Computed values

| Formula | Space group | Functional | Reciprocal of the direction-averaged inverse hole effective mass [m₀] | Highest Γ-point phonon frequency of the simulation cell [1/cm] |
|---|---|---|---|---|
| MgSnGe2O4 | I4mm | r2SCAN+rVV10 | 1.934 | 641.5 |